r2SCAN predicts that Sr6Ca7 (R-3m) has an avg. Bader charge (Sr) of 0.72 e.

r²SCAN+U predicts that MnSc₂SnO₆ (R3, #146) has an avg. Bader charge (Mn) of 1.53 e, an avg. Bader charge (Sc) of 2.11 e, an avg. Bader charge (Sn) of 2.51 e and an avg. Bader charge (O) of -1.38 e.

r2SCAN predicts that sodium lanthanum tungstate (I-4, #82) has an avg. Bader charge (Na) of 0.91 e, an avg. Bader charge (La) of 2.30 e, an avg. Bader charge (W) of 2.99 e and an avg. Bader charge (O) of -1.15 e.

r2SCAN predicts that IrPd₁₂Pt₃ (P4/mmm, #123) has an avg. Bader charge (Ir) of -0.06 e, an avg. Bader charge (Pd) of 0.06 e and an avg. Bader charge (Pt) of -0.24 e.

r2SCAN gives EuPtSi (P213) an avg. Bader charge (Eu) of 1.38 e, an avg. Bader charge (Pt) of -2.23 e and an avg. Bader charge (Si) of 0.84 e.

r²SCAN+rVV10 gives C₁₂H₄Cl₈CrN₂ (C2/c, #15) an avg. Bader charge (Cr) of 1.79 e, an avg. Bader charge (C) of 0.17 e, an avg. Bader charge (N) of -1.06 e, an avg. Bader charge (H) of 0.12 e and an avg. Bader charge (Cl) of -0.27 e.

r²SCAN+rVV10 gives PbPdH₂F₈ (C2/m, #12) an avg. Bader charge (Pb) of 1.67 e, an avg. Bader charge (Pd) of 1.89 e, an avg. Bader charge (H) of 0.75 e and an avg. Bader charge (F) of -0.63 e.

r2SCAN gives AgZn₂GaAl (P2₁/m, #11) an avg. Bader charge (Ag) of -0.41 e, an avg. Bader charge (Zn) of -0.06 e, an avg. Bader charge (Ga) of -0.53 e and an avg. Bader charge (Al) of 1.07 e.

r2SCAN predicts that Na₃Li(NO₃)₄ (R32, #155) has an avg. Bader charge (Na) of 0.90 e, an avg. Bader charge (Li) of 0.94 e, an avg. Bader charge (N) of 0.90 e and an avg. Bader charge (O) of -0.61 e.

r2SCAN gives Ag2Au6Sn (C2/m) an avg. Bader charge (Ag) of 0.23 e, an avg. Bader charge (Au) of -0.20 e and an avg. Bader charge (Sn) of 0.74 e.

r2SCAN gives ScHf₄Rh₅ (P4/mmm, #123) an avg. Bader charge (Sc) of 1.58 e, an avg. Bader charge (Hf) of 1.63 e and an avg. Bader charge (Rh) of -1.62 e.

r2SCAN gives V₄CSe₅ (C2/m, #12) an avg. Bader charge (V) of 1.40 e, an avg. Bader charge (C) of -1.81 e and an avg. Bader charge (Se) of -0.76 e.

r²SCAN+U predicts that Cs₂RbCoF₆ (Immm, #71) has an avg. Bader charge (Cs) of 0.93 e, an avg. Bader charge (Rb) of 0.90 e, an avg. Bader charge (Co) of 1.99 e and an avg. Bader charge (F) of -0.79 e.

r²SCAN+rVV10 gives Y₆CrBi₂ (P-62m, #189) an avg. Bader charge (Y) of 1.18 e, an avg. Bader charge (Cr) of -2.85 e and an avg. Bader charge (Bi) of -2.11 e.

r²SCAN+U gives Li₂CuRuF₈ (Cmmm, #65) an avg. Bader charge (Li) of 0.93 e, an avg. Bader charge (Cu) of 1.43 e, an avg. Bader charge (Ru) of 2.22 e and an avg. Bader charge (F) of -0.69 e.

r²SCAN+rVV10 predicts that TiNbSe₄ (P2/m, #10) has an avg. Bader charge (Ti) of 1.66 e, an avg. Bader charge (Nb) of 1.66 e and an avg. Bader charge (Se) of -0.83 e.

r2SCAN gives K₂ZrH₆ (Ama2, #40) an avg. Bader charge (K) of 0.80 e, an avg. Bader charge (Zr) of 2.04 e and an avg. Bader charge (H) of -0.61 e.

r2SCAN gives W₃Ir₅ (Cmmm, #65) an avg. Bader charge (W) of 1.04 e and an avg. Bader charge (Ir) of -0.62 e.

r²SCAN+rVV10 predicts that Rb₂KBi (P6₃/mmc, #194) has an avg. Bader charge (Rb) of 0.66 e, an avg. Bader charge (K) of 0.69 e and an avg. Bader charge (Bi) of -2.02 e.

r²SCAN+rVV10 gives BaCaMgAsP (Cmc2₁, #36) an avg. Bader charge (Ba) of 1.34 e, an avg. Bader charge (Ca) of 1.40 e, an avg. Bader charge (Mg) of 1.57 e, an avg. Bader charge (As) of -2.14 e and an avg. Bader charge (P) of -2.16 e.

r2SCAN gives Zr₃Ti₂Si₃ (P6₃/mcm, #193) an avg. Bader charge (Zr) of 1.17 e, an avg. Bader charge (Ti) of 1.12 e and an avg. Bader charge (Si) of -1.92 e.

r2SCAN gives SrMnAuP (P4/nmm, #129) an avg. Bader charge (Sr) of 1.43 e, an avg. Bader charge (Mn) of 0.76 e, an avg. Bader charge (Au) of -0.60 e and an avg. Bader charge (P) of -1.59 e.

r2SCAN gives Ta4NiSi (P4/mcc) an avg. Bader charge (Ta) of 0.66 e, an avg. Bader charge (Ni) of -1.35 e and an avg. Bader charge (Si) of -1.29 e.

r2SCAN gives SrAu₆Al (P4/mmm, #123) an avg. Bader charge (Sr) of 1.48 e, an avg. Bader charge (Au) of -0.59 e and an avg. Bader charge (Al) of 2.09 e.